Simulation summary

Formula; System; Method; Remark; Proportion of the band due to the named motion [%]
α-cristobalite SiO2(101) with 4.9 single silanols per nm²; "band of the bend of OH bonded to Si (mixed with the rock of CH3 bonded to C; the higher in wavenumber of 2 such; one mode per cell) at the reacting site after the step O-HfCl3* + tBuOH → O-HfCl2(OtBu)* + HCl (earlier: HfCl4 binds at O-H and loses Cl as HCl), 1.6 nm² cell"; r2SCAN+rVV10; the product may have lower forms; 58